Crystal	Symmetry	Method	Calculated band gap [eV]
Na5P3O10·6H2O	P-1	DFT-HSE06	6.45